DFT results

Ca2AgNi2V2O8(AsO4) (P21/c) (temperature: 300) was studied in Boltzmann equation in r²SCAN+U, where its r2SCAN+U average phonon linewidth-to-frequency ratio at 300 K equals 3.4 % and its r2SCAN+U coherence fraction κ_C/(κ_P + κ_C) at 300 K equals 51 %.
Ni3B7O13I (R3c) (temperature: 300) was studied in Boltzmann equation in r²SCAN+U, where its r2SCAN+U average phonon linewidth-to-frequency ratio at 300 K equals 0.9 % and its wave-like tunneling fraction of the lattice thermal conductivity at 300 K from the Boltzmann transport equation with r2SCAN+U equals 9.27 %.
Within Boltzmann equation in r²SCAN+U, Ni2VO4F (P21/c) (temperature: 300) is found to have a r2SCAN+U average phonon linewidth-to-frequency ratio at 300 K of 1.6 % and a r2SCAN+U coherence fraction κ_C/(κ_P + κ_C) at 300 K of 6 %.
Within Boltzmann equation in r²SCAN+U, promethium manganese oxide (Pm7Mn9O28) (Cm) (temperature: 300) is found to have a r2SCAN+U average phonon linewidth-to-frequency ratio at 300 K of 4.5 % and a wave-like tunneling fraction of the lattice thermal conductivity at 300 K from the Boltzmann transport equation with r2SCAN+U of 38.76 %.
Within Boltzmann equation in r²SCAN+U, copper molybdenum oxide (Cu3MoO6) (Pa-3) (temperature: 300) is found to have a r2SCAN+U average phonon linewidth-to-frequency ratio at 300 K of 6.4 % and a r2SCAN+U coherence fraction κ_C/(κ_P + κ_C) at 300 K of 37 %.
nickel oxide (Ni9O14) (R3) was studied in Boltzmann equation in r²SCAN+U, where its r2SCAN+U average phonon linewidth-to-frequency ratio at 300 K equals 0.8 %.
Within Boltzmann equation in r²SCAN+U, CuTiO3 (P1) (temperature: 300) is found to have a r2SCAN+U average phonon linewidth-to-frequency ratio at 300 K of 3.2 % and a wave-like tunneling fraction of the lattice thermal conductivity at 300 K from the Boltzmann transport equation with r2SCAN+U of 24.15 %.
VOF (P21/m) (temperature: 300) was studied in Boltzmann equation in r²SCAN+U, where its r2SCAN+U average phonon linewidth-to-frequency ratio at 300 K equals 1.0 % and its wave-like tunneling fraction of the lattice thermal conductivity at 300 K from the Boltzmann transport equation with r2SCAN+U equals 3.85 %.
nickel oxide (Ni5O7) (C2/m) (temperature: 300) was studied in Boltzmann equation in r²SCAN+U, where its r2SCAN+U average phonon linewidth-to-frequency ratio at 300 K equals 1.0 % and its wave-like tunneling fraction of the lattice thermal conductivity at 300 K from the Boltzmann transport equation with r2SCAN+U equals 2.22 %.
strontium manganese oxide (Sr7Mn4O15) (P21/c) (temperature: 300) was studied in Boltzmann equation in r²SCAN+U, where its r2SCAN+U average phonon linewidth-to-frequency ratio at 300 K equals 2.9 % and its wave-like tunneling fraction of the lattice thermal conductivity at 300 K from the Boltzmann transport equation with r2SCAN+U equals 34.66 %.
PbCoSiO4 (Cc) was studied in Boltzmann equation in r²SCAN+U, where its r2SCAN+U average phonon linewidth-to-frequency ratio at 300 K equals 14.0 %.
Cu2AsO4 (P-1) (temperature: 300) was studied in Boltzmann equation in r²SCAN+U, where its r2SCAN+U average phonon linewidth-to-frequency ratio at 300 K equals 6.4 % and its r2SCAN+U coherence fraction κ_C/(κ_P + κ_C) at 300 K equals 49 %.